a single gas-phase pair of neutral Cu and Cs atoms (lowest electronic state found, relative to the separate atoms) was studied in scalar-relativistic PBE0 (remark: not checked against measurements), where its interaction energy at a separation of 0.3 Å equals 9549.3 eV, its interaction energy at a separation of 0.35 Å equals 6422.5 eV, its interaction energy at a separation of 0.45 Å equals 3181.8 eV, its interaction energy at a separation of 0.5 Å equals 2274.8 eV, its interaction energy at a separation of 0.6 Å equals 1252.7 eV and its interaction energy at a separation of 0.7 Å equals 738.1 eV.
Within scalar-relativistic Hartree-Fock, a single gas-phase pair of neutral C and K atoms (lowest electronic state found, relative to the separate atoms) (remark: not checked against measurements) is found to have an interaction energy at a separation of 0.8 Å of 76.53 eV, an interaction energy at a separation of 0.9 Å of 46.79 eV, an interaction energy at a separation of 1 Å of 29.53 eV, an interaction energy at a separation of 1.1 Å of 19.52 eV, an interaction energy at a separation of 1.2 Å of 13.63 eV and an interaction energy at a separation of 1.3 Å of 10.04 eV.